DFT results

aqueous Si-Si bond oxidation reaction SiH2(SiH3)-SiH3 + HOCl (cluster model of silicon), concerted oxidation with 3 additional explicit waters, etchant concentration 1 mol L⁻¹
functional: ωB97M-V/SMD//B3LYP-D4
remark: this method missed its lab check; the change with temperature is unreliable
effective activation Gibbs energy at 80 °C (maximum rise above the lowest preceding minimum, reactants included): 124.3 kJ mol⁻¹
log10 of the Eyring rate constant per bond (s⁻¹) at 80 °C and 1 M etchant: -5.5

decomposition of surface-bound MoO2I2 to surface-bound MoOI2 and oxygen adatom on Mo(321)
functional: harmonic transition-state theory on r2SCAN+rVV10//rev-vdW-DF2
remark: the same calculation in rev-vdW-DF2 missed its lab check on barriers; it probably has a faster way to split; further bonds break past the saddle
base-10 logarithm of the forward reaction rate constant in s⁻¹ at 200 °C: 10.6
base-10 logarithm of the forward reaction rate constant in s⁻¹ at 300 °C: 11.0
base-10 logarithm of the forward reaction rate constant in s⁻¹ at 400 °C: 11.2
log10 γ at 300 °C, γ = reaction probability per gas-surface collision: 0.0

a-InGaZnO (In:Ga:Zn = 1:2:1), In atom (bonded to 6 O at 2.10 to 2.46 Å), undefected host, quenched structure no. 4
functional: r2SCAN
remark: such values missed their lab check, which had only other elements; a learned potential made the glass
¹¹⁵In C_Q: -218 MHz
electric-field-gradient (EFG) asymmetry η: 0.18

aqueous cleavage of the Si-Si bond of Si(OSiH3)2(SiH3)-SiH3 (a cluster model of silicon under its native oxide) by F⁻, associative pathway, 3 additional explicit waters, etchant concentration 1 mol/L
functional: ωB97M-V/C-PCM//B3LYP-D4
remark: this method missed its lab check; no saddle was found, so a constrained structure stands in for it
Gibbs energy of activation Δ‡G for TS1 measured from the isolated reactants (formation of the Si-F bond, 25 °C): 67.9 kJ mol⁻¹

Si-O hydrolysis of Si(OH)3-OSn(OH)3(aq) by H2O (Sn silicate cluster), associative mechanism in pure water, 3 extra explicit H2O, alternative to the lowest-energy path found
functional: ωB97M-V/C-PCM//B3LYP-D4
remark: this method missed its lab check; the metal has fewer neighbors than in many solids, so may react far more easily than its film; the metal may hold too few waters; forms with a further bridge, which can be much lower, were left out
effective activation Gibbs energy at 25 °C (maximum rise above the lowest preceding minimum, reactants included): 69.7 kJ mol⁻¹

monoclinic (P21/c) ZrO2 with Gd on 3.12% of the cation sites, Ga on 3.12% of the cation sites and compensating vacancies on 1.56% of the O sites, stress-free, one quasi-random Zr30GdGaO63 cell
functional: r2SCAN+rVV10
remark: not checked against measurements
pseudocubic lattice parameter, shortest axis: 5.141 Å
intermediate-length cell edge in the pseudocubic setting: 5.225 Å
maximum pseudocubic lattice parameter: 5.304 Å

cubic cobalt silicide (CoSi2) in Fm-3m, cubic, Zr interstitial (Zr_i)
functional: PBEsol
remark: not checked against measurements
formation energy above that of the most favorable Zr site, at the Co-rich extreme where the formation energy of a native defect falls to zero: 0.12 eV
formation energy above that of the most favorable Zr site, at the Si-rich extreme where the formation energy of a native defect falls to zero: 0.00 eV
relative formation energy of Zr (most stable site = 0) at chemical potentials midway between the two limits: 0.00 eV

aqueous [Sb(C4H3O6)(OH)(H2O)]⁻, seesaw, singlet, ligand bound by 1 alcohol O and 1 carboxyl O, protonated at alcohol O; ligand, in any protonation state: L-tartrate
functional: ωB97M-V/SMD//B3LYP-D4 with 12 explicit outer waters
summed IAO partial charge of the outer waters: -0.37 e

free pair of neutral antimony and tungsten atoms, lowest-lying state found, rV(r)/(Z_1Z_2) in atomic units
functional: scalar-relativistic r2SCAN
remark: not checked against measurements; lacks spin-orbit coupling, which matters here
interatomic screening function at 1.1 Å separation: 0.00383
interatomic screening function at 1.2 Å separation: 0.00275
interatomic screening function at 1.3 Å separation: 0.00197
interatomic screening function at 1.4 Å separation: 0.00141
interatomic screening function at 1.5 Å separation: 0.000997
interatomic screening function at 1.6 Å separation: 0.000678

C at the coincidence interface of Mo(110) with bcc Ta(110), one solute atom per 0.63 nm², matched at 9:8 surface cells, rotated by 19.5°, Ta strained by 1.1% and 1.1%
functional: r2SCAN
remark: this method missed its lab check; an idealized interface, with no sites tried inside the Ta; an atom of the conductor has entered the other material
change in Griffith work of interfacial separation per solute atom (Rice-Wang, negative if embrittling), solute on the tantalum fracture surface: -1.49 eV
ΔW_sep (solute on the Ta fracture surface): -0.38 J m⁻²

bond scission in a free Zn(NH2)2 molecule to form Zn(NH2) and NH2
functional: ωB97M-V//ωB97X-D3(BJ)
remark: not checked against measurements
bond dissociation energy (BDE) at 0 K: 3.65 eV

the gas-phase dissociative ionization e⁻ + Al(allyl)2 → Al(allyl) + allyl⁺ + 2 e⁻
functional: PBE0-D3(BJ)//ωB97X-D3(BJ)
remark: not checked against measurements
thermochemical threshold at 0 K: 9.43 eV

magnesium-doped ZrO2 in the polar Pca2_1 phase, Mg on 3.12% of cation sites with compensating V_O on 1.56% of O sites, in-plane cell vectors of the polar phase's (111) plane scaled by -2% biaxial strain, own orientation of lowest energy, one special quasi-random Zr31MgO63 cell
functional: r2SCAN+rVV10
remark: not checked against measurements
relative energy with respect to the ferroelectric Pca2_1 film: 0.0 meV per formula unit

H2O/2OH defect from one additional water molecule in amorphous In-Ga-Zn-O (cation composition 2:1:3), at a site beside a void where it rests at charge 0 as two hydroxyls, with O bonded to Zn at 2.08 Å, In at 2.20 Å, In at 2.30 Å, and O bonded to Zn at 2.00 Å, Zn at 2.01 Å, Zn at 2.31 Å
functional: r2SCAN
remark: a learned potential made the glass; not checked against measurements, and a related check on crystals missed; one site in one model; includes a lasting rearrangement of the glass
energy of the hydroxyl pair with respect to the undissociated molecule: -0.49 eV

pristine RuAl (110) facet, N atom (bonded to 2 C and Si) of intact adsorbed SiH3(NEt2), surface coverage 1.00 nm⁻²
functional: r2SCAN ΔSCF on r2SCAN+rVV10 geometries
remark: not checked against measurements; at best metastable, as a reacted form is lower
core-level N 1s binding-energy shift (relative to N bonded to 2 C and Si in gaseous SiH3(NEt2), after adding the adsorbate-free surface's work function): -0.62 eV
initial-state part of the N 1s shift (relative to N bonded to 2 C and Si in gaseous SiH3(NEt2), after adding the adsorbate-free surface's work function): 1.34 eV
final-state (screening) part of the N 1s shift (relative to N bonded to 2 C and Si in gaseous SiH3(NEt2), after adding the adsorbate-free surface's work function): -1.96 eV

one H sitting in an O vacancy of amorphous Ga-Zn oxide having Ga:Zn = 1:2, mean across sites, EF at CBM, reservoirs ½O2 and ½H2
functional: r2SCAN
remark: a learned potential made the glass; not checked against measurements
charged-state formation energy (q = +1): 3.40 eV